DFT results

* LiZn8Al21Te40 [P-4]: derived from HSE06, and from the study of doping limits (r2SCAN, against HSE06's band edges) energy span from the hole-doping limit to the electron-doping limit 0.49 eV
* triclinic Nb3Ge(110) slab [P1, triclinic]: DFT-r2SCAN surface energy γ 1.8 J/m²
* SrAs2O6 [P63/mcm], (11-24) surface: DFT-r2SCAN surface energy γ 0.8 J/m²
* tetragonal Co8Mn7CrS16 [P-4, tetragonal]: DFT-r2SCAN calculated density 3.81 g/cc, energy relative to the most stable decomposition products 35 meV per atom, E_coh 4.26 eV/atom
* hexagonal Tc4Pd3Zn [P-6m2, hexagonal]: DFT-r2SCAN formation energy 0.1 eV/atom
* triclinic Pb2Sc4HfO12 [P-1, triclinic]: DFT-r2SCAN theoretical minimum direct band gap 2.31 eV
* orthorhombic BaCu2SnSe4 [Ama2, orthorhombic]: r2SCAN+rVV10 calculated density 5.56 g/cc, energy relative to the most stable decomposition products 4 meV per atom, E_coh 3.97 eV/atom [experiment: density = 5.555 g/cm³ (orthorhombic, X-ray density)]
* orthorhombic Cu2Au4Al3 [Imm2, orthorhombic]: DFT-r2SCAN formation energy -0.3 eV/atom